Simulation summary

formula, symmetry, method, remark, formation energy [eV/atom]
triclinic ordered Sn0.25Ge0.5Si0.25Te0.5S1.5, "P1, No. 1", SCAN+rVV10, doubtful: it includes the strain energy of another functional's geometry, -0.37